First-principles data

We ran transition-state theory on optB88-vdW//r2SCAN+rVV10 on bis(2,4-dimethylpentadienyl)ruthenium adsorbed on a full inhibitor layer of acetic acid (bound by AcOH + NH2* → C2H3O2* + NH3; 4.3 per nm²) on a-Si3N4 surface bearing 4.3 NH2 groups and 4.3 NH groups per nm² (1.16 nm² slab cell, gas phase at 10 Pa) (remark: not checked against measurements; one patch of a glass that a learned potential made; the slab has a lower form; with estimated vibrations) and found that its log10(equilibrium coverage) of the molecularly adsorbed species at 250 °C, as a fraction of sites and with reactions neglected is -6.0.
We ran transition-state theory on optB88-vdW//r2SCAN+rVV10 on tris(acetylacetonato)ruthenium adsorbed on a full inhibitor layer of (dimethylamino)trimethylsilane (bound by SiMe3(NMe2) + H* → SiC3H9* + C2H7N; 0.7 per nm²) on SiOCH model surface of methylated a-SiO2 (2.8 Si-CH3/nm², 1.4 OH/nm²) (1.45 nm² slab cell, gas phase at 10 Pa) (remark: not checked against measurements; crowded by its periodic images; one patch of a glass that a learned potential made; the slab may have a lower form; with estimated vibrations) and found that its log10(equilibrium coverage) of the molecularly adsorbed species at 250 °C, as a fraction of sites and with reactions neglected is -1.6.
We ran transition-state theory on r2SCAN+rVV10 on RuO4 adsorbed on a full inhibitor layer of butylamine (bound by BuNH2 → C4H10N* + ½ H2; 2.5 per nm²) on bare Ru(0001) (1.57 nm² cell, gas at 10 Pa) (remark: not checked against measurements; with estimated vibrations) and found that its log10(equilibrium coverage) of the molecularly adsorbed species at 250 °C, as a fraction of sites and with reactions neglected is 0.0.
We ran transition-state theory on rev-vdW-DF2//r2SCAN+rVV10 on MoCl5 adsorbed on a full inhibitor layer of trimethoxy(phenyl)silane (bound by SiPh(OMe)3 → SiC9H13O3* + ½ H2; 1.3 per nm²), less one molecule per cell, on bare W(110) (1.48 nm² cell, gas at 10 Pa) (remark: not checked against measurements; with estimated vibrations) and found that its log10(equilibrium coverage) of the molecularly adsorbed species at 400 °C, as a fraction of sites and with reactions neglected is 0.0.